Simulation summary

| Formula | Case | Functional | Remark | Standard Gibbs energy change at 25 °C [kJ/mol] |
|---|---|---|---|---|
| aqueous conversion of [Ti(C2H7O7P2)(OH)(H2O)3]²⁺ (octahedral, singlet, ligand bound by 2 phosphoryl O, protonated at alcohol O and phosphoryl O ×3) to [Ti(C2H6O7P2)(H2O)5]²⁺ (pentagonal bipyramidal, singlet, ligand bound by 2 phosphoryl O, protonated at alcohol O and phosphoryl O ×2) | balanced by liquid water; ligand, in any protonation state: 1-hydroxyethane-1,1-diphosphonate | ωB97M-V/SMD//B3LYP-D4 with no outer waters | not checked against measurements | 47.2 |
| aqueous conversion of [Ce(C2HO4)(H2O)7]²⁺ (capped square antiprismatic, doublet, ligand bound by 2 carboxyl O, protonated at carboxyl O) to [Ce(C2HO4)(H2O)8]²⁺ (capped square antiprismatic, doublet, ligand bound by 1 carboxyl O, protonated at carboxyl O) | balanced by liquid water; ligand, in any protonation state: oxalate | ωB97M-V/SMD//B3LYP-D4 with 12 explicit outer waters and a learned potential's vibrations | not checked against measurements; unsure by about 10 kJ/mol | 2.0 |